Relaxed structures from a DFT study of these cases:
- HfI4 adsorbed on a full inhibitor layer of butylphosphonic acid (bound by BuPO3H2 → PC4H10O3* + ½ H2; 5.4 per nm²) on bare Cu(111)
- the reaction HfI4 → HfI3* + I* at a full inhibitor layer of butylphosphonic acid (bound by BuPO3H2 → PC4H10O3* + ½ H2; 5.4 per nm²) on bare Cu(111)
- the reaction [C4H9O3P]H* + HfI4 → [C4H9O3P]HfI3* + HI at a full inhibitor layer of butylphosphonic acid (bound by BuPO3H2 → PC4H10O3* + ½ H2; 5.4 per nm²) on bare Cu(111)
- HfI4 adsorbed on a full inhibitor layer of butylphosphonic acid (bound by BuPO3H2 → PC4H10O3* + ½ H2; 5.4 per nm²), less one molecule per cell, on bare Cu(111)
- the reaction [C4H10O3P]* + HfI4 → I* + [C4H10O3P]HfI3* at a full inhibitor layer of butylphosphonic acid (bound by BuPO3H2 → PC4H10O3* + ½ H2; 5.4 per nm²), less one molecule per cell, on bare Cu(111)
- the reaction HfI4 → HfI3* + I* at a full inhibitor layer of butylphosphonic acid (bound by BuPO3H2 → PC4H10O3* + ½ H2; 5.4 per nm²), less one molecule per cell, on bare Cu(111)

They can include metastable forms and reference structures, such as a clean host or a free molecule. Learned potentials proposed many of the starting structures, and made any amorphous part.

A slab (C28Cu108H70HfI4O21P7), relaxed in r2SCAN+rVV10 with the first 54 atoms held:
239
Lattice="13.0813 0 0 -6.5407 11.3288 0 0 0 32.5" pbc="T T F"
Cu 2.907 0 6
Cu 7.267 0 6
Cu 11.628 0 6
Cu 0.727 1.259 6
Cu 5.087 1.259 6
Cu 9.448 1.259 6
Cu -1.454 2.518 6
Cu 2.907 2.518 6
Cu 7.267 2.518 6
Cu 0.727 3.776 6
Cu 5.087 3.776 6
Cu 9.448 3.776 6
Cu -1.454 5.035 6
Cu 2.907 5.035 6
Cu 7.267 5.035 6
Cu -3.634 6.294 6
Cu 0.727 6.294 6
Cu 5.087 6.294 6
Cu -1.454 7.553 6
Cu 2.907 7.553 6
Cu 7.267 7.553 6
Cu -3.634 8.811 6
Cu 0.727 8.811 6
Cu 5.087 8.811 6
Cu -5.814 10.07 6
Cu -1.453 10.07 6
Cu 2.907 10.07 6
Cu 1.454 0 8.056
Cu 5.814 0 8.056
Cu 10.174 0 8.056
Cu -0.727 1.259 8.056
Cu 3.634 1.259 8.056
Cu 7.994 1.259 8.056
Cu 1.454 2.518 8.056
Cu 5.814 2.518 8.056
Cu 10.174 2.518 8.056
Cu -0.727 3.776 8.056
Cu 3.634 3.776 8.056
Cu 7.994 3.776 8.056
Cu -2.907 5.035 8.056
Cu 1.454 5.035 8.056
Cu 5.814 5.035 8.056
Cu -0.727 6.294 8.056
Cu 3.634 6.294 8.056
Cu 7.994 6.294 8.056
Cu -2.907 7.553 8.056
Cu 1.454 7.553 8.056
Cu 5.814 7.553 8.056
Cu -5.087 8.811 8.056
Cu -0.727 8.811 8.056
Cu 3.634 8.811 8.056
Cu -2.907 10.07 8.056
Cu 1.454 10.07 8.056
Cu 5.814 10.07 8.056
Cu 2.162 1.243 10.105
Cu 6.553 1.244 10.136
Cu 10.901 1.248 10.093
Cu -0.021 2.48 10.113
Cu 4.354 2.506 10.112
Cu 8.69 2.502 10.095
Cu 2.186 3.748 10.119
Cu 10.898 3.753 10.083
Cu -0.002 5.012 10.066
Cu 8.684 5.034 10.077
Cu -2.191 6.277 10.065
Cu 2.182 6.26 10.119
Cu 4.34 7.519 10.119
Cu 0.007 7.552 10.085
Cu 8.711 7.558 10.119
Cu -2.171 8.814 10.11
Cu 2.183 8.794 10.095
Cu 6.511 8.78 10.105
Cu -4.366 10.042 10.095
Cu 0.013 10.079 10.091
Cu 4.324 10.067 10.114
Cu -2.168 11.309 10.074
Cu 2.151 11.327 10.096
Cu 6.54 11.293 10.083
Cu 6.533 3.758 10.167
Cu 4.345 5.016 10.164
Cu 6.528 6.275 10.165
Cu 9.452 3.797 12.039
Cu 0.725 1.236 12.133
Cu 5.082 1.24 12.078
Cu 9.47 1.27 12.064
Cu 0.669 3.751 12.087
Cu -1.471 5.03 12.115
Cu 0.653 6.244 12.092
Cu -3.601 6.281 12.083
Cu -1.446 7.498 12.1
Cu 2.832 7.503 12.135
Cu 0.677 8.733 12.08
Cu 5.01 8.826 12.093
Cu 7.279 10.032 12.09
Cu -1.416 10.056 12.106
Cu 2.87 10.134 12.122
Cu -3.617 11.291 12.079
Cu 5.079 11.302 12.096
Cu 2.879 2.424 12.168
Cu 7.292 2.449 12.201
Cu 11.581 2.557 12.181
Cu 5.072 3.721 12.174
Cu 2.815 4.973 12.208
Cu 7.301 5.035 12.201
Cu 5.079 6.278 12.187
Cu 7.285 7.558 12.172
Cu -3.55 8.79 12.161
O 1.419 9.997 13.476
O -0.113 0.439 13.818
O -0.865 10.896 13.894
O 7.293 8.55 14.019
O 7.492 4.921 14.148
O 2.74 7.573 14.118
O -3.379 9.347 14.122
O 11.018 1.993 14.182
O 7.687 2.379 14.214
O 2.348 4.584 14.212
O 5.024 6.391 14.276
Cu 4.208 0.685 14.393
O 3.004 2.157 14.398
O 4.806 3.885 14.366
H 5.007 4.885 14.448
H 5.874 8.796 14.389
O 4.855 8.888 14.351
P 0.438 10.4 14.577
P 4.108 7.522 14.742
P 12.231 1.322 14.833
H 0.432 3.085 14.799
H 10.101 3.1 14.849
P 3.3 3.595 14.846
P 7.976 3.719 14.93
P -4.563 8.823 14.913
H 7.649 1.091 14.984
H 0.554 8.13 15.117
O 9.523 3.841 15.2
H -3.464 6.746 15.184
O 0.102 2.433 15.441
O 7.582 0.19 15.468
H -0.984 8.846 15.629
C 0.102 8.987 15.627
C -4.141 7.333 15.816
H 4.92 10.702 15.789
H 8.021 6.746 15.899
O -5.068 9.894 15.958
C 11.816 0.309 16.232
H -4.322 10.417 16.348
H 6.148 3.462 16.372
C 7.187 3.753 16.542
C 3.968 7.536 16.524
C 3.369 3.81 16.622
H 12.761 0.074 16.731
H 9.84 1.027 16.687
H 1.322 4.49 16.778
H 3.941 4.735 16.769
H 7.178 4.806 16.842
H 3.381 6.66 16.814
H 3.345 8.402 16.765
H 3.984 2.996 17.016
H 5.931 6.763 16.985
H 5.834 8.515 16.987
H 1.675 9.434 17.048
H -2.656 8.251 17.106
C 0.633 9.097 17.057
I 4.183 0.186 17.171
C 10.78 0.842 17.213
C -3.536 7.603 17.192
H 7.855 1.847 17.277
H 1.131 7.017 17.29
C 5.293 7.605 17.278
H 1.603 2.876 17.406
C 2.027 3.882 17.353
H -2.359 5.807 17.381
H 11.101 1.797 17.644
C 7.812 2.881 17.627
H 0.074 9.87 17.592
H -0.516 7.412 17.717
H 8.844 3.203 17.805
C 0.516 7.771 17.795
H -4.256 8.164 17.797
H 3.819 10.174 17.841
H 9.065 5.637 17.907
C -3.16 6.322 17.924
C 4.016 11.141 18.316
H 2.289 0.041 18.633
H 8.457 0.137 18.729
H 2.473 5.511 18.69
H 6.013 2.526 18.75
C 2.163 4.461 18.76
C 5.099 7.601 18.792
C 7.02 2.919 18.932
H 6.408 5.01 18.94
H 4.953 11.01 18.871
H 4.689 6.634 19.106
H 4.346 8.35 19.059
H 1.169 4.474 19.22
H 6.785 8.875 19.234
O -5.081 11.312 19.18
C 9.414 0.149 19.257
H 4.162 3.781 19.281
H 7.166 7.16 19.29
C 0.911 7.895 19.259
C -2.756 6.6 19.363
H -1.926 7.309 19.416
H 1.954 8.209 19.36
C 6.396 7.897 19.528
H 7.481 2.224 19.637
C 3.137 3.701 19.648
C 6.939 4.296 19.575
H 9.539 1.144 19.69
H 2.892 2.638 19.699
H 7.936 4.702 19.77
H 0.794 6.951 19.793
H 0.296 8.642 19.765
H -2.446 5.694 19.886
H -3.582 7.042 19.927
H -0.648 1.624 19.976
H 2.802 10.761 20.078
H 10.552 3.254 20.315
H 6.406 4.255 20.527
H 6.265 7.892 20.611
H 3.127 4.089 20.669
P -4.888 11.135 20.72
C -0.447 1.568 21.051
O -4.369 9.733 21.132
H 5.889 10.721 21.055
O 2.75 0.7 21.312
H 0.342 2.298 21.259
I 6.154 0 21.413
C 0.048 0.16 21.399
C 10.804 3.276 21.38
H -1.558 4.085 21.532
H 10.629 1.152 21.71
C 11.378 1.941 21.831
H 9.897 3.534 21.931
Hf -2.78 10.426 22.306
H 0.153 0.039 22.483
H 11.615 1.978 22.899
I -2.111 7.838 22.877
I -3.455 11.327 24.752

A slab (C28Cu108H70HfI4O21P7), relaxed in r2SCAN+rVV10 with the first 54 atoms held:
239
Lattice="13.0813 0 0 -6.5407 11.3288 0 0 0 32.5" pbc="T T F"
Cu 2.907 0 6
Cu 7.267 0 6
Cu 11.628 0 6
Cu 0.727 1.259 6
Cu 5.087 1.259 6
Cu 9.448 1.259 6
Cu -1.454 2.518 6
Cu 2.907 2.518 6
Cu 7.267 2.518 6
Cu 0.727 3.776 6
Cu 5.087 3.776 6
Cu 9.448 3.776 6
Cu -1.454 5.035 6
Cu 2.907 5.035 6
Cu 7.267 5.035 6
Cu -3.634 6.294 6
Cu 0.727 6.294 6
Cu 5.087 6.294 6
Cu -1.454 7.553 6
Cu 2.907 7.553 6
Cu 7.267 7.553 6
Cu -3.634 8.811 6
Cu 0.727 8.811 6
Cu 5.087 8.811 6
Cu -5.814 10.07 6
Cu -1.453 10.07 6
Cu 2.907 10.07 6
Cu 1.454 0 8.056
Cu 5.814 0 8.056
Cu 10.174 0 8.056
Cu -0.727 1.259 8.056
Cu 3.634 1.259 8.056
Cu 7.994 1.259 8.056
Cu 1.454 2.518 8.056
Cu 5.814 2.518 8.056
Cu 10.174 2.518 8.056
Cu -0.727 3.776 8.056
Cu 3.634 3.776 8.056
Cu 7.994 3.776 8.056
Cu -2.907 5.035 8.056
Cu 1.454 5.035 8.056
Cu 5.814 5.035 8.056
Cu -0.727 6.294 8.056
Cu 3.634 6.294 8.056
Cu 7.994 6.294 8.056
Cu -2.907 7.553 8.056
Cu 1.454 7.553 8.056
Cu 5.814 7.553 8.056
Cu -5.087 8.811 8.056
Cu -0.727 8.811 8.056
Cu 3.634 8.811 8.056
Cu -2.907 10.07 8.056
Cu 1.454 10.07 8.056
Cu 5.814 10.07 8.056
Cu 2.157 1.225 10.086
Cu 6.549 1.228 10.118
Cu 10.903 1.247 10.1
Cu -0.027 2.49 10.114
Cu 4.351 2.504 10.078
Cu 8.687 2.509 10.096
Cu 10.886 3.739 10.123
Cu 2.175 3.753 10.1
Cu 6.53 3.751 10.14
Cu 0.001 5.009 10.07
Cu 4.341 5.013 10.147
Cu 8.702 5.023 10.07
Cu -2.186 6.27 10.058
Cu 2.187 6.267 10.127
Cu 4.339 7.519 10.134
Cu 8.698 7.547 10.099
Cu 0.014 7.552 10.085
Cu -2.164 8.813 10.096
Cu 2.18 8.788 10.116
Cu 6.507 8.774 10.117
Cu -4.381 10.051 10.065
Cu 0.011 10.071 10.108
Cu 4.312 10.052 10.132
Cu -2.178 11.291 10.081
Cu 2.148 11.316 10.096
Cu 6.517 11.296 10.065
Cu 6.528 6.274 10.152
Cu 5.048 1.234 12.046
Cu 9.463 1.274 12.045
Cu 0.71 1.238 12.089
Cu 2.868 2.43 12.096
Cu 5.068 3.698 12.146
Cu 0.683 3.753 12.107
Cu 9.462 3.794 12.101
Cu -1.451 5.036 12.098
Cu 7.278 5.024 12.144
Cu -3.588 6.306 12.054
Cu 0.664 6.253 12.093
Cu -1.45 7.515 12.087
Cu 0.68 8.729 12.112
Cu -3.582 8.806 12.067
Cu 5.028 8.809 12.133
Cu -1.412 10.064 12.144
Cu 7.255 10.053 12.055
Cu -3.632 11.303 12.096
Cu 5.034 11.303 12.106
Cu 7.251 2.41 12.159
Cu 2.835 4.965 12.189
Cu 5.099 6.24 12.177
Cu 2.85 7.497 12.183
Cu 7.298 7.558 12.206
Cu 2.836 10.128 12.162
Cu 11.606 2.538 12.259
O 1.372 9.953 13.564
O 12.938 0.127 13.722
O 8.489 4.681 13.825
O -3.93 9.921 13.846
O 2.366 4.464 14.132
O -0.985 10.592 14.111
O 7.5 2.392 14.153
O 2.864 7.545 14.189
Cu 4.241 0.601 14.348
O 11.66 2.21 14.333
O 5.081 6.239 14.276
H -2.999 7.097 14.33
O 7.468 8.054 14.258
O 5.063 8.736 14.316
O 4.802 3.774 14.38
H 4.966 4.795 14.422
H 6.071 8.559 14.409
O 3.017 2.036 14.555
P 0.432 10.348 14.708
P 8.237 3.556 14.842
P 4.246 7.431 14.771
P -4.441 8.854 14.825
P 12.474 1.035 14.879
H 7.49 1.14 14.917
P 3.299 3.527 14.859
H 10.358 2.736 14.963
H 1.499 1.633 15.161
C -3.069 7.77 15.2
H -2.169 8.389 15.166
O 7.493 0.269 15.459
O 9.56 3.063 15.492
H 0.685 8.135 15.465
H -2.081 5.314 15.563
H 4.167 10.969 15.591
O 0.66 1.52 15.675
H 6.527 4.798 15.88
C 0.346 9.06 15.946
C 11.562 0.104 16.095
O -4.991 9.525 16.137
H -0.702 8.94 16.224
C 7.327 4.156 16.252
H 5.699 10.626 16.395
C -2.041 5.889 16.496
H -1.067 6.395 16.498
H 8.955 6.464 16.532
C -3.145 6.944 16.475
C 3.311 3.834 16.62
C 4.233 7.48 16.558
H -4.31 10.066 16.62
H 5.993 2.518 16.663
H 4.055 4.624 16.769
H 8.024 4.801 16.792
H 1.559 5.094 16.761
H 3.662 8.37 16.835
H 6.155 8.414 16.811
H 3.655 6.624 16.919
H 6.22 6.673 16.851
H 2.167 9.629 16.975
H 10.209 1.476 17.059
H 3.728 2.938 17.095
C 6.78 3.072 17.182
H 1.263 3.418 17.176
C 5.628 7.532 17.181
C 1.14 9.341 17.222
C 11.12 0.93 17.309
C 1.99 4.229 17.278
H 7.56 2.338 17.415
H -3.069 7.594 17.352
I -2.506 11.306 17.483
H 11.878 1.678 17.56
H -1.329 4.203 17.648
H 1.57 7.274 17.615
H 10.009 4.392 17.68
C -2.131 4.942 17.683
H 0.702 10.202 17.737
H 1.71 1.048 18.112
C 1.116 8.125 18.136
H 5.627 4.542 18.26
H 0.07 7.851 18.313
H 3.716 10.528 18.255
C 10.873 0.061 18.534
C 6.255 3.672 18.487
H -2.054 5.481 18.63
C 5.609 7.582 18.703
O 1.087 1.316 18.82
C 2.216 4.536 18.756
H 2.878 5.406 18.85
H 7.681 6.976 18.92
H 7.439 8.719 18.944
H 5.288 10.982 18.886
H 5.607 2.941 18.978
H 8.047 4.81 19
H 4.972 8.41 19.029
H 0.392 5.663 19.119
H 5.15 6.668 19.101
H 2.753 3.699 19.216
H 9.171 1.139 19.3
C 7.011 7.767 19.263
H 2.852 8.64 19.335
H 0.248 3.937 19.408
C 7.363 4.084 19.446
C 0.92 4.791 19.509
C 1.803 8.364 19.47
C 10.169 0.845 19.63
H 7.953 3.216 19.747
H 10.714 1.76 19.874
H 1.313 9.172 20.015
H 1.773 7.473 20.1
P 1.588 0.876 20.25
I -2.246 8.161 20.235
O -4.71 10.685 20.33
H 6.955 4.537 20.35
H 7.021 7.756 20.354
H 10.047 0.261 20.545
O 2.989 1.428 20.576
H 1.104 4.96 20.572
I 6.454 0.527 20.691
Hf -2.639 10.836 20.78
H 12.492 0.801 20.98
H 0.01 2.45 20.982
C 0.253 1.428 21.287
C 0.472 1.351 22.8
H 2.38 2.349 22.909
H 0.995 3.421 23.022
H 0.864 0.367 23.075
H -0.51 1.433 23.275
C 1.381 2.447 23.345
I -2.795 10.605 23.476
C 1.471 2.405 24.863
H 1.866 1.445 25.201
H 2.127 3.188 25.244
H 0.487 2.541 25.319

A slab (C28Cu108H70O21P7), relaxed in r2SCAN+rVV10 with the first 54 atoms held:
234
Lattice="13.0813 0 0 -6.5407 11.3288 0 0 0 27.5" pbc="T T F"
Cu 2.907 0 6
Cu 7.267 0 6
Cu 11.628 0 6
Cu 0.727 1.259 6
Cu 5.087 1.259 6
Cu 9.448 1.259 6
Cu -1.454 2.518 6
Cu 2.907 2.518 6
Cu 7.267 2.518 6
Cu 0.727 3.776 6
Cu 5.087 3.776 6
Cu 9.448 3.776 6
Cu -1.454 5.035 6
Cu 2.907 5.035 6
Cu 7.267 5.035 6
Cu -3.634 6.294 6
Cu 0.727 6.294 6
Cu 5.087 6.294 6
Cu -1.454 7.553 6
Cu 2.907 7.553 6
Cu 7.267 7.553 6
Cu -3.634 8.811 6
Cu 0.727 8.811 6
Cu 5.087 8.811 6
Cu -5.814 10.07 6
Cu -1.453 10.07 6
Cu 2.907 10.07 6
Cu 1.454 0 8.055
Cu 5.814 0 8.055
Cu 10.174 0 8.055
Cu -0.727 1.259 8.055
Cu 3.634 1.259 8.055
Cu 7.994 1.259 8.055
Cu 1.454 2.518 8.055
Cu 5.814 2.518 8.055
Cu 10.174 2.518 8.055
Cu -0.727 3.776 8.055
Cu 3.634 3.776 8.055
Cu 7.994 3.776 8.055
Cu -2.907 5.035 8.055
Cu 1.454 5.035 8.055
Cu 5.814 5.035 8.055
Cu -0.727 6.294 8.055
Cu 3.634 6.294 8.055
Cu 7.994 6.294 8.055
Cu -2.907 7.553 8.055
Cu 1.454 7.553 8.055
Cu 5.814 7.553 8.055
Cu -5.087 8.811 8.055
Cu -0.727 8.811 8.055
Cu 3.634 8.811 8.055
Cu -2.907 10.07 8.055
Cu 1.454 10.07 8.055
Cu 5.814 10.07 8.055
Cu 2.167 1.23 10.098
Cu 6.545 1.231 10.128
Cu 10.904 1.253 10.099
Cu -0.024 2.495 10.105
Cu 4.353 2.507 10.093
Cu 8.687 2.514 10.099
Cu 10.887 3.746 10.124
Cu 2.184 3.758 10.109
Cu 6.53 3.754 10.146
Cu 0.006 5.016 10.067
Cu 8.704 5.025 10.07
Cu -2.18 6.275 10.053
Cu 2.194 6.276 10.137
Cu 4.343 7.525 10.142
Cu 0.02 7.557 10.087
Cu 8.702 7.554 10.092
Cu -2.162 8.815 10.089
Cu 2.185 8.792 10.126
Cu 6.509 8.781 10.121
Cu -4.379 10.06 10.07
Cu 0.015 10.074 10.108
Cu 4.312 10.056 10.135
Cu -2.181 11.299 10.088
Cu 2.149 11.319 10.1
Cu 6.518 11.297 10.067
Cu 4.345 5.019 10.155
Cu 6.534 6.279 10.156
Cu 9.46 1.279 12.044
Cu -3.582 6.306 12.035
Cu 0.705 1.242 12.073
Cu 5.043 1.24 12.069
Cu 2.866 2.439 12.128
Cu 0.685 3.756 12.095
Cu 9.468 3.796 12.111
Cu -1.443 5.039 12.096
Cu 0.671 6.256 12.098
Cu -1.441 7.515 12.08
Cu 0.685 8.729 12.12
Cu -3.573 8.805 12.058
Cu 5.028 8.822 12.137
Cu -1.408 10.057 12.121
Cu 7.26 10.057 12.062
Cu -3.634 11.306 12.132
Cu 5.022 11.311 12.102
Cu 7.25 2.418 12.165
Cu 11.611 2.543 12.248
Cu 5.074 3.713 12.157
Cu 2.832 4.981 12.203
Cu 7.292 5.023 12.15
Cu 5.107 6.25 12.18
Cu 2.858 7.511 12.208
Cu 7.306 7.553 12.197
Cu 2.824 10.135 12.175
O 1.359 9.926 13.609
O 12.892 0.11 13.721
O -3.919 9.903 13.784
O 8.561 4.62 13.866
O -0.987 10.703 14.028
O 7.474 2.37 14.178
O 2.413 4.644 14.203
H -3.153 6.977 14.224
O 2.907 7.606 14.228
O 7.471 8.076 14.182
O 5.118 6.28 14.287
O 5.128 8.773 14.32
Cu 4.214 0.691 14.406
O 11.718 2.252 14.363
O 4.825 3.837 14.402
H 5 4.867 14.428
H 6.164 8.558 14.368
O 2.968 2.175 14.471
P 0.376 10.374 14.689
P 4.301 7.488 14.777
P -4.433 8.864 14.823
P -0.578 1.048 14.87
P 8.269 3.494 14.862
P 3.314 3.634 14.859
H -2.144 8.242 14.886
H 7.474 1.128 14.952
H 1.54 1.746 15.025
H 10.384 2.676 14.983
C -3.075 7.694 15.057
H -2.136 5.191 15.415
H 0.239 8.137 15.415
O 7.468 0.253 15.489
O 9.562 2.922 15.522
O 0.753 1.502 15.6
H 4.113 11.217 15.765
H 6.567 4.734 15.915
C 0.13 9.101 15.924
H -0.979 6.282 16.143
O -4.859 9.495 16.127
C 11.635 0.173 16.162
C 7.391 4.12 16.282
C -1.96 5.817 16.297
H -0.901 9.193 16.28
H 5.668 10.582 16.322
C -3.022 6.911 16.36
O 4.307 0.578 16.554
C 3.356 3.838 16.639
H 9.076 6.471 16.556
C 4.323 7.537 16.572
H 2.114 9.269 16.746
H 6.086 2.476 16.766
H 4.065 4.655 16.815
H 8.091 4.792 16.785
H 6.263 6.613 16.832
H 6.306 8.352 16.795
H 1.551 4.996 16.88
H 3.687 6.727 16.947
H 3.829 8.471 16.853
H 1.605 0.843 16.998
H 3.826 2.933 17.035
C 1.085 9.206 17.108
H -3.886 9.615 17.143
C 6.888 3.045 17.245
H 1.351 3.289 17.226
C 5.727 7.504 17.172
H -2.815 7.583 17.199
H 10.868 1.839 17.312
C 2.036 4.131 17.346
C 11.511 0.968 17.465
H 7.688 2.324 17.453
H -1.127 4.214 17.498
C -1.928 4.953 17.547
H 1.184 7.104 17.539
H 0.891 10.143 17.638
H 10.216 4.406 17.669
P 3.535 0.122 17.753
O 2.094 0.783 17.846
H -0.586 1.348 17.757
O -3.166 9.907 17.86
C 0.932 8.032 18.065
H 5.819 4.561 18.343
H -1.773 5.561 18.443
H -0.124 7.942 18.351
H 3.399 11.138 18.382
C 10.968 0.119 18.608
C 6.41 3.663 18.56
C 5.73 7.549 18.696
H 5.021 10.53 18.679
H 6.31 0.576 18.778
C 2.279 4.386 18.831
H 2.903 5.282 18.946
H 7.807 6.949 18.882
H 7.557 8.687 18.925
H 8.287 4.663 19.038
H 5.097 8.375 19.037
H 5.73 2.97 19.06
H 5.274 6.636 19.099
H 2.856 8.218 19.052
H 2.865 3.554 19.236
C 7.138 7.732 19.247
C 4.227 0.627 19.323
H 0.4 5.374 19.267
C 1.795 8.186 19.309
H 4.136 1.716 19.366
C 7.549 4.01 19.509
C 5.667 0.203 19.583
H 0.382 3.637 19.554
C 0.997 4.537 19.633
H -0.798 10.438 19.561
H 8.071 3.103 19.829
H 1.559 9.118 19.826
C 11.025 0.864 19.934
H 10.443 1.789 19.892
H 1.648 7.364 20.012
H 3.56 0.229 20.094
H 12.056 1.136 20.172
H 7.153 7.702 20.338
H 8.254 0.638 20.375
H 7.185 4.523 20.402
H 1.207 4.71 20.69
H 10.639 0.261 20.757
C 6.164 0.732 20.925
H 6.058 1.823 20.934
C 7.609 0.358 21.211
H 1.175 10.611 21.363
H 5.514 0.359 21.724
H 7.986 0.857 22.106
